DFT results

At the r²SCAN level, Hf4ReRh2Ir (P4/mmm) shows an enthalpy of formation of -0.9 eV atom⁻¹.

At the Boltzmann equation in r2SCAN+U level, Mg3MnO4 (Pm-3m) (temperature: 300) (remark: without scattering by spins) shows an average lattice thermal conductivity at 300 K from the Boltzmann transport equation with r2SCAN+U of 23.96 W/mK, a r2SCAN+U phonon thermal conductivity at 300 K in the direction of poorest heat conduction of 24 W/mK and a κ_lat anisotropy ratio (max/min) at 300 K from BTE calculations using r2SCAN with a Hubbard U correction of 1.00.

At the HSE level, magnesium germanium nitride (P41212) shows a lattice thermal conductivity along the a axis at 300 K from the Boltzmann transport equation with HSE06 of 47.61 W/mK, a bb component of the lattice thermal conductivity tensor at 300 K (BTE with HSE06 force constants) of 47.61 W/mK, a c-axis lattice thermal conductivity at 300 K from the Boltzmann transport equation with HSE06 of 55.28 W/mK, a MFP below which phonons contribute 50% of κ_lat at 300 K (HSE06, BTE) of 219.9 nm, an average isotopically pure lattice thermal conductivity at 300 K (BTE, HSE06) of 54.23 W/mK and a fractional four-phonon scattering rate Γ_4/Γ_tot of heat-carrying phonons at 300 K from the HSE06 Boltzmann transport equation (BTE) of 2.2 %.

At the r²SCAN level, Tm5Lu3O12 (R-3) shows an enthalpy of formation of -4.0 eV atom⁻¹.

According to r²SCAN, BaFeN2 (C2/c) has a total magnetic moment per atom of 0.0 μ_B/atom.

According to r²SCAN, a (100) slab of BaSrGaNbO6 (F-43m) has a surface energy per unit area of 1.2 J/m2.

At the the bands' velocities (r2SCAN, with PBEsol's spin-orbit correction) level, Ta2ZnAl5 (P4/mmm) (spin-orbit: if heavy) shows a Drude plasma energy at the r2SCAN level, with any correction for the spin-orbit interaction of 2.68 eV.

At the r2SCAN+rVV10 level, BaCdSiS4 (Ama2) shows a V/N of 26 Å3/atom.

According to r2SCAN, of the electrons alone, at long wavelengths, barium dititanate (Cmcm) has a Δn of 0.120 and an optical refractive index of 2.338.

At the r²SCAN level, In2Sn5Ir4Te6 (P1) shows an elastic shear modulus of 53 GPa and a Young's modulus E of 131 GPa.

According to r²SCAN, HfTiNb2O6N2 (P-1) has a V/N of 11 Å3/atom.

According to DD-RSH-CAM with spin-orbit coupling, Ga3AsS3 (Cm) has a calculated smallest vertical gap relative to the band gap E_g, both from DD-RSH-CAM of 0.06 eV.

According to r²SCAN, Be2CrTe3 (P2/m) has an enthalpy of formation of -0.4 eV atom⁻¹.

At the linear response in r2SCAN level, RhCu3Be4 (Im-3m) (spin-orbit: if heavy) shows an electron-phonon coupling parameter λ_el-ph of 0.58.

According to r²SCAN, MgHfF6 (Fm-3m) has a total magnetic moment per atom of 0.0 μ_B/atom.

According to r2SCAN+U, MoO(SO4) (P4/n) has a V/N of 12 Å3/atom.